Simulation summary

Formula  Symmetry  System  Method  Remark  Result
β-gallium oxide  -  vacancy-assisted diffusion of substitutional Si on Ga sites, doubly negative  RPA+ on HSE06's orbitals  r2SCAN's barrier changed by +0.40 eV from the smaller supercell to the larger, so it may not be converged in the cell's size; this method missed its lab check  migration energy barrier Em within the (1 0 0) plane 3.17 eV
rhombohedral B6CaNi12  R-3m, no. 166  (10-11)-oriented surface, terminated by 2 Ni over Ni  r2SCAN  -  electron work function 4.64 eV
ferroelectric orthorhombic hafnium oxide  -  N-N pair (N_O–N_O)  HSE06  -  M_tot (q = +3) 1 μ_B; M_tot (q = +1) 1 μ_B; M_tot (q = -2) 0 μ_B
Sc3Te  Cmcm  (001) surface, ending in ScTe over Sc and, on the other side, ending in Sc over Sc  r2SCAN  -  mean surface excess energy per unit area 1.07 J/m2; azimuthally averaged mean surface stress (tensile > 0) 1.1 N/m
orthorhombic InNTi4  Cmcm, no. 63  (021)-oriented surface, terminated by a half layer of Ti over Ti and TiN  r2SCAN  -  electron work function 3.26 eV
YSc2In3Te6  C2/m  (001) surface, ending in half a plane of In over 3 Te  r2SCAN+rVV10  -  surface energy σ 0.27 J/m2
hexagonal GaK6Na3Sb4  P63/mmc, no. 194  Ga-site Mn (Mn_Ga)  r2SCAN+rVV10 with HSE06 band edges  -  photoluminescence linewidth at 300 K for recombination of a valence-band hole with the defect in charge state -1 0.29 eV
HfSiO4  I41/amd  Al on Si's site next to a vacancy of O  r2SCAN  -  binding energy (positive = bound) for Al_Si^{×} + V_O^{••} → (Al_Si-V_O)^{••} 0.74 eV; binding energy (positive = bound) for Al_Si′ + V_O^{••} → (Al_Si-V_O)^{•} 1.20 eV; binding energy (positive = bound) for Al_Si′ + V_O^{•} → (Al_Si-V_O)^{×} 0.83 eV; binding energy (positive = bound) for Al_Si′ + V_O^{×} → (Al_Si-V_O)′ -0.27 eV; binding energy (positive = bound) for Al_Si′ + V_O′ → (Al_Si-V_O)′′ -0.73 eV; binding energy (positive = bound) for Al_Si′ + V_O′′ → (Al_Si-V_O)′′′ -1.36 eV
orthorhombic KNb3O8 (potassium triniobate)  Cmcm, no. 63  O-site N (N_O), 4c lattice site at (0, 0.28, 0.25) in reduced coordinates  r2SCAN with HSE06 band edges  -  ZPL position for electron capture by a center of charge 0 2.57 eV; relaxation energy for electron capture in charge state 0 0.89 eV; average phonon energy for electron capture in charge state 0 67 meV; S (Huang–Rhys, lower bound) for e⁻ capture at q = 0 13.4; classical energy barrier to non-radiative electron capture by the defect in charge state 0 0.79 eV; Eem (radiative e⁻ capture, initial charge 0) 1.68 eV
BaNiIn  C2/m  (20-1) surface, ending in Ba over In  r2SCAN  -  Δz of surface Ba (positive away from the slab center) -0.27 Å
tetragonal Sr3SiO5 (tristrontium silicate)  I4/mcm, no. 140  (100)-oriented surface, terminated by Sr over 2 O  r2SCAN  -  surface energy σ 1.08 J/m2
tetragonal CuGeInSe4  I-4, no. 82  (001)-oriented surface, terminated by Ge over 2 Se, from the bulk band edges  r2SCAN+rVV10  -  ionization potential (IP) 5.35 eV
beta-Si3N4  P63/m  vacancy of Si next to interstitial O  HSE06  the host may rearrange around v_Si–O_i(-6); v_Si–O_i(-6) may not be converged; v_Si–O_i can rearrange into a lower defect  M_tot (q = -6) 0 μ_B
hexagonal MoNiP2  P63/mmc, no. 194  (0001)-oriented surface, terminated by a half layer of Ni over P  r2SCAN  -  surface energy σ 1.97 J/m2
hexagonal La2O3  P-3m1  O vacancy  HSE06  shallow levels aren't counted  most positive stable charge state 2 e; most negative thermodynamically stable charge state -2 e
cubic HgTb  Pm-3m, no. 221  neutral vacancy on the Tb sublattice (V_Tb), Tb-rich growth conditions  r2SCAN  -  formation energy before relaxation 1.87 eV